Task: estimate the MS0 result for ordered Sn0.5Ge0.5PbSe4 (No. 10) (remark: doubtful: it includes the strain energy of another functional's geometry).
Answer: formation energy from the elements -0.11 eV per atom